NiAu4Ag (space group P4/mmm), (101) slab, 11.1 Å thick; EAM (force field); surface energy 1.22 J m⁻²
TaNb3S10 (space group P1); PET-OMAD-S (machine-learned potential); average volume per atom 20.4 A^3/atom